ZnBeTe2 in Cm | mTASK (remark: doubtful) | electron effective mass m*: 0.28 mₑ
TiSiO4 in I4_1md | LDA+U | electron effective mass m*: 2.04 mₑ
ThCs2H2S4 in P-1 | optPBE-vdW (remark: doubtful) | electron effective mass m*: 0.89 mₑ
GaPt2Ti2Sb in I-42d | rev-vdW-DF2 (remark: doubtful) | electron effective mass m*: 0.62 mₑ
PdSeI2 in P-1 | SCAN+rVV10 (remark: doubtful: the gap is so narrow that the bands may be inverted) | electron effective mass m*: 0.27 mₑ
GaInSc3N5 in Imm2 | r²SCAN | electron effective mass m*: 0.36 mₑ
BiRhBr6 in C2 | r2SCAN+D3(BJ) | electron effective mass m*: 1.36 mₑ
Cs2Rb2Cd4SbAs3 in I4mm | HSE06 | electron effective mass m*: 0.21 mₑ
HgSe in Pnma, 2D sheet, 2-layer stack | rVV10 | electron effective mass m*: 0.16 mₑ
InSbO3 in R-3, 2D sheet, 3-layer stack | rev-vdW-DF2 | electron effective mass m*: 2.61 mₑ
CaP4 in P2_1/c | r²SCAN | electron effective mass m*: 0.82 mₑ
ZrGeO4 in P4/nbm | SCAN | electron effective mass m*: 1.17 mₑ
Mo4S3Te5 in Cm | rev-vdW-DF2 (remark: doubtful: the gap is so narrow that the bands may be inverted) | electron effective mass m*: 0.65 mₑ
CoTeMoO6 in P2_12_12, 2D sheet, 2-layer stack | HSE06 (remark: not the ground state) | electron effective mass m*: 1.04 mₑ
Ag6Na4RbCsP4 in P2/m | r²SCAN | electron effective mass m*: 0.29 mₑ
Pb4Mg4Te3SSe4 in P1 | PBEsol (remark: doubtful) | electron effective mass m*: 0.24 mₑ
SnCdTlKTe4 in I222 | PBEsol | electron effective mass m*: 0.25 mₑ
Cd4SeSTe2 in Pm | MS1 | electron effective mass m*: 0.08 mₑ
AlIn3P2SbAs in Cm | mBJ | electron effective mass m*: 0.12 mₑ
VSeSN3Cl2 in P-1 | rev-vdW-DF2 (remark: doubtful) | electron effective mass m*: 3.91 mₑ
MgKSbCl6 in P312 | r²SCAN | electron effective mass m*: 1.40 mₑ
Al2BPAs2 in P3m1 | LDA | electron effective mass m*: 0.17 mₑ
Sr2HfTiO6 in I4/m | PBEsol (remark: doubtful) | electron effective mass m*: 0.77 mₑ
SrI2 in R-3m | r2SCAN+D4 | electron effective mass m*: 0.66 mₑ